DFT results

When Al on Si's site next to Ti on Hf's site in HfSiO4 in I41/amd (charge +1, spin 1, about C1 symmetry, nucleus: Ti with 8 O at 1.94 to 2.35 Å, part of the defect, 4.49 Å from the atom with the most spin) is calculated with DD-PBE0 on HSE06 geometries (remark: transition-metal guests' couplings missed their lab check; much of the isotropic part may be the PAW potential's error; the orbital term is left out, and may be large), the A_iso(⁴⁷Ti) is 2.00 MHz. We ran DFT-HSE06 on Co on Ti's site in anatase TiO2 in I41/amd (charge +1, spin 1, about Cs symmetry, nucleus: Ti with 6 O at 1.93 to 1.97 Å, 3.72 Å from the atom with the most spin) (remark: hardly checked against measurements for such a metal; a lower, rearranged state exists) and found that its A_iso(⁴⁷Ti) is -0.90 MHz and its A_dip(⁴⁷Ti) (A∥ = A_iso + 2A_dip) is -0.19 MHz. When the Sn_Hf–Ti_Hf pair in monoclinic HfO2 in #14 (charge -1, spin 1/2, about C1 symmetry, nucleus: Ti with 7 O at 2.02 to 2.28 Å, part of the defect and with the most spin) is calculated with r²SCAN on HSE06 geometries (remark: transition-metal guests' couplings missed their lab check; much of the isotropic part may be the PAW potential's error; the orbital term is left out, and may be large; in a test radical the isotropic part was over 25% off the all-electron value), the A_iso(⁴⁷Ti) is 22.7 MHz. When an Ir_Ti center in tetragonal SrTiO3 in #140 (charge 0, spin 1/2, about C1 symmetry, nucleus: Ti with 6 O at 1.88 to 2.03 Å, 3.91 Å from the atom with the most spin, mean of 2 alike) is calculated with PBEsol on HSE06 geometries (remark: hardly checked against measurements for such a metal; some of the distortion may be the host's own), the A_iso(⁴⁷Ti) is 0.83 MHz and the A_dip(⁴⁷Ti) (A∥ = A_iso + 2A_dip) is 0.19 MHz. When Sc on Al's site next to Ti on Al's site in wurtzite AlN in P63mc (charge 0, spin 1/2, about Cs symmetry, nucleus: Ti with 4 N at 1.96 to 2.04 Å, part of the defect and with the most spin) is calculated with DFT-HSE06 (remark: transition-metal guests' couplings missed their lab check; much of the isotropic part may be the PAW potential's error; the orbital term is left out, and may be large), the A_iso(⁴⁷Ti) is 35.5 MHz.